Simulation summary

Calculations on an O atom (bonded to 3 In and 1 Zn; to 2 In and 2 Zn without the defect; 1.90 Å from the defect) at an O vacancy (charge +2; the missing O was bonded to 2 In and 1 Zn; nearest metals In at 1.7 Å, In at 2.4 Å, Zn at 2.8 Å, Ga at 3.1 Å and Zn at 3.5 Å) in a-In–Ga–Zn–O with cation ratio In:Ga:Zn = 2:1:2 with r2SCAN meta-GGA (remark: such values missed their lab check; a learned potential made the glass; the sign means little, as η is near 1) yield a quadrupole coupling C_Q of ¹⁷O of -3.84 MHz and a field-gradient asymmetry η of 0.90. With HSE06 on r2SCAN geometries, we obtain for an O atom (bonded to 1 Ga and 3 Zn; 3.85 Å from the defect) at interstitial H (charge +1; as a hydroxyl; nearest metals Ga at 2.2 Å, Ga at 2.4 Å, Zn at 2.5 Å, In at 3.0 Å and In at 3.0 Å) in a-In–Ga–Zn–O with cation ratio In:Ga:Zn = 3:2:1 (remark: such values missed their lab check; a learned potential made the glass) a quadrupole coupling C_Q of ¹⁷O of -2.33 MHz.